Compound	Space group	System	Theory	Remark	Result
O vacancy with added Se near the amorphous SiO2/amorphous InGaZnO4 interface (model 2)	-	z = 1.2 Å into amorphous InGaZnO4, with z = 0 at interface 1	HISS	one site in one model; a metastable level in HSE06; includes a wider rearrangement of the stack; the same calculation in HSE06 missed its lab check	ε(+1/0) − E_VBM, a-InGaZnO4 1.69 eV
a single Si adatom on Ti(0001)	-	-	DFT (PBEsol)	not checked against measurements; the program warned about an electronic state	adsorption energy relative to the free atom (negative = bound) -5.483 eV
CH2CHCCH adsorbed on tetragonal MoSi2(110) with mixed Mo/Si termination	-	-	optB88-vdW//rev-vdW-DF2	the same calculation in rev-vdW-DF2 missed its lab check	E_ads (negative if bound) -3.27 eV; formation energy ΔEf with respect to gaseous CH4 and H2 3.53 eV
unpassivated, adsorbate-free Si(001) surface, 2×1	-	reaction SiHCl3(g) → SiCl3* + H* (dissociative adsorption) at neighbouring atoms of two dimers in one row (bare Si and bare Si), periodic surface cell, 2.36 nm²	HSE06-D3(BJ)//r2SCAN+rVV10	r2SCAN+rVV10 missed its lab check on barriers; the path was followed in a higher electronic state	activation energy from the adsorbed state 0.22 eV; transition state energy with respect to the isolated reactants -0.33 eV; reverse barrier 2.18 eV; overall energy barrier (largest rise from any state to a later one) 0.22 eV
abstraction SiH(CH3)3(g) + OH(g) → SiH(CH2)(CH3)2(g) + H2O(g)	-	-	transition-state theory with Eckart tunneling on ωB97M-V//ωB97X-D3(BJ)	-	log₁₀ reaction probability per collision (100 °C, high-pressure limit) -3.6; log₁₀ reaction probability per collision (200 °C, high-pressure limit) -3.6; log₁₀ reaction probability per collision (300 °C, high-pressure limit) -3.5; log₁₀ reaction probability per collision (400 °C, high-pressure limit) -3.5
gas-phase reaction Co(tfac)2 → Co(tfac) + tfac	-	tfac: trifluoroacetylacetonato	a collision-limit estimate on ωB97M(2)//PBE0-D3(BJ)	not checked against measurements	log10 k∞ (s⁻¹), upper bound, 200 °C -26.6; log10 k∞ (s⁻¹), upper bound, 300 °C -18.3; log10 k∞ (s⁻¹), upper bound, 400 °C -12.5
dissociative ionization of gaseous CHF2CHF into C2HF3 + H⁺ + 2 e⁻ by electron impact	-	parent molecule: 1,2,2-trifluoroethyl radical	B2GP-PLYP-D3(BJ)//ωB97X-D3(BJ)	not checked against measurements	thermochemical onset at 0 K 15.42 eV
gas-phase reaction e + NbI → Nb⁺ + I + 2e	-	-	B2GP-PLYP-D3(BJ)//ωB97X-D3(BJ)	not checked against measurements; includes a large, rough spin-orbit shift; an atom's spin-orbit lowering may be too small	thermochemical onset at 0 K 10.02 eV
amorphous indium gallium zinc oxide (In:Ga:Zn = 2:3:1 in atomic ratio) with interstitial oxygen	-	EF = E_CBM, μ = ½E(O2)	HSE06 (relaxed in HSE06)	a learned potential made the glass; not checked against measurements, and a related check on crystals missed	formation energy standard deviation among defect sites, charge 0 0.23 eV; formation energy standard deviation among defect sites, charge -1 0.31 eV; formation energy standard deviation among defect sites, charge -2 0.36 eV
LaNi2In	#51	relaxed using the r2SCAN functional, b the shortest axis and c the longest	LAK + Boltzmann transport with a constant relaxation time	the same calculation in r2SCAN missed its lab check on Hall coefficients for a constant mean free path	ordinary Hall coefficient for B ∥ a and ωcτ ≪ 1 at 295 K (RH < 0 for electrons) 1.89 ×10⁻¹⁰ m³/C; ordinary Hall coefficient for B ∥ b and ωcτ ≪ 1 at 295 K (RH < 0 for electrons) -4.91 ×10⁻¹⁰ m³/C; 295 K low-field ordinary Hall coefficient (B along c, electrons negative, holes positive) 0.093 ×10⁻¹⁰ m³/C; direction-averaged ordinary low-field Hall coefficient RH at 295 K (negative for electrons) -0.976 ×10⁻¹⁰ m³/C
amorphous SiO2 with 1.4 free OH per nm²	-	etch step (*O)3SiF + HF(g) + HF(g) → (*O)2SiF2 + *OH + HF(g) (HF breaking the Si-O back bond, with a second HF as the proton's relay), at the Si that starts bonded to F at 1.58, O at 1.62, O at 1.64 and O at 1.66 Å, whose 1.66 Å bond breaks, 1.45 nm² cell	rev-vdW-DF2//r2SCAN+rVV10	r2SCAN+rVV10 missed its lab check on barriers; a lower adsorbed state, with the proton already passed, may exist; one patch of a glass that a learned potential made; one site of one small amorphous model; the surface is metastable, as it has a lower form	activation energy from the adsorbed state 0.93 eV
the gas-phase dissociative electron attachment e⁻ + ZrF2Cl2 → ZrF2Cl + Cl⁻	-	-	PBE0-D3(BJ)//ωB97X-D3(BJ)	not checked against measurements	thermochemical onset at 0 K 1.45 eV
near-interface Ga dangling bond backed by three N, HfO2 on GaN(0001)	-	0.7 Å into the GaN from interface 1, the Ga face, (0001), of GaN against HfO2, total charge 0, reaction: Ga• + H2 → Ga-H + H	r2SCAN+rVV10	one path at one site in one model; the end was held apart, and is no minimum; the released atom ends up bonded, not free; not checked against measurements	reaction energy 0.81 eV
non-crystalline In–Ga–Zn oxide with [In]:[Ga]:[Zn] = 1:1:4	-	O atom (bonded to 1 In, 1 Ga and 1 Zn; 2.95 Å from the defect) at an O vacancy holding one H (charge -1; as H on metal; the missing O was bonded to 1 In and 2 Zn; nearest metals Zn at 1.9 Å, Zn at 1.9 Å, In at 2.5 Å, Zn at 3.0 Å and Ga at 3.1 Å)	r2SCAN meta-GGA	such values missed their lab check; a learned potential made the glass; metals trap two of the electrons, and in HSE06 such forms are almost never as stable as charge +1; includes a lasting rearrangement of the glass	¹⁷O C_Q 5.34 MHz; quadrupolar asymmetry 0.24
BSG (Si30B8O72, B:Si = 4:15)	-	reaction B-O + H2O → B-OH + H-O of one molecule with one B-O bond, a single 1.37 Å bond, picked for its low product energy, between the attacked B (bound to 3 O) and the leaving O (bound to 2 B, bond angle 130°)	transition-state theory on r2SCAN+rVV10	not checked against measurements; the glass is a bond-switching model; no tunnelling or back reaction	log10 prefactor (s⁻¹, incl. ZPE term, 900 °C) 13.3
alpha-Al2O3	-	pair made of an O-site vacancy and C replacing Al, charge 0, spin 1/2, about C1 symmetry, nucleus: O with 3 Al at 1.76 to 1.84 Å, 2.75 Å from the atom with the most spin	r2SCAN on HSE06 geometries	this charge is never the stable one	eQV_zz/h at the ¹⁷O nucleus 3.58 MHz; atomic spin population (Voronoi partitioning) 0.021 electrons
C2/m β-Ga2O3 with 8.33% Ge-for-Ga substitution (3.2×10²¹ dopants per cm³)	-	neutral impurity under periodic boundary conditions, site surrounded by 4 O, site-symmetry group m (Cs), cell held at the undoped r2SCAN lattice, without spin-orbit coupling	TASK on r2SCAN geometries	the same calculation in HSE06 missed its lab check; another form is close in energy, and other methods may prefer it	optical mass for E ∥ a in the rigid-band model of the undoped crystal at matched electron density 0.648 m_e; optical mass for E ∥ b in the rigid-band model of the undoped crystal at matched electron density 0.576 m_e; m_opt along c* of the pristine host under rigid-band electron doping to the same carrier concentration 0.571 m_e
a parallel bilayer of SnSe2 on HfSe2 in AbC AbC stacking	-	sites lettered from the bottom, anions in capitals, strained to a common lattice	rev-vdW-DF2 with spin-orbit coupling	not checked against measurements	valence band maximum at the Γ point with respect to the top-surface vacuum level -5.681 eV; contribution of layer 1 from the bottom to the valence band maximum 96 %; contribution of layer 2 from the bottom to the valence band maximum 4 %; CB edge position (M point) vs. top vacuum level -5.417 eV; contribution of layer 1 from the bottom to the conduction band minimum 39 %; contribution of layer 2 from the bottom to the conduction band minimum 61 %
wurtzite CdSe	P63mc	Sb on Cd's site	DD-RSH-CAM + a hydrogenic model with r2SCAN's band mass	spin-orbit coupling matters here, and is left out	(+/0) CTL above the VBM 2.09 eV; (+/0) CTL below the CBM 0.02 eV
gas-phase dissociative electron attachment e⁻ + iPrOH → CH3CHOH⁻ + CH3	-	parent molecule: isopropanol	B2GP-PLYP-D3(BJ)//ωB97X-D3(BJ)	not checked against measurements	thermochemical onset at 0 K 3.93 eV
the gas-phase reaction ZrMe4 → ZrMe3 + Me	-	-	a collision-limit estimate on PBE0-D3(BJ)	not checked against measurements	log10 k∞ (s⁻¹), upper bound, 200 °C -15.2; log10 k∞ (s⁻¹), upper bound, 300 °C -9.3; log10 k∞ (s⁻¹), upper bound, 400 °C -5.2
one V atom on free-standing pristine monolayer 1H-WS2	-	where it lands	r2SCAN+rVV10	-	net Bader charge of V 0.98 e; Hirshfeld spin moment of V 3.27 μ_B; N↑ − N↓ 5 μ_B; distance of closest approach between V and S atoms 2.31 Å; distance of closest approach between V and W atoms 2.87 Å
slab model of the orthorhombic Pca21 ZrO2 (101) surface (free-standing, 8 cation layers)	-	P along [001], double-sided H2O adsorption (3 per face) with 1 H⁺ removed at P+ and re-adsorbed at P−, all per 37 Å² cell	one-shot HSE06 on r2SCAN+rVV10 orbitals and geometries	not checked against measurements; sensitive to the arrangement of H	change in ionization potential relative to the bare film (from the bulk VBM, averaged over both surfaces) -1.19 eV
amorphous In-Ga-O with In:Ga = 1:1	-	Ga atom (bonded to 4 O; 3.94 Å from the defect) at an O vacancy holding one H (charge -1; as H on metal; the missing O was bonded to 1 In and 2 Ga; nearest metals Ga at 1.9 Å, Ga at 2.1 Å, In at 2.2 Å, In at 3.5 Å and Ga at 3.7 Å)	LAK on r2SCAN geometries	such values missed their lab check; a learned potential made the glass; metals trap two of the electrons, and in HSE06 such forms are almost never as stable as charge +1	C_Q (e²qQ/h) of ⁷¹Ga 9.0 MHz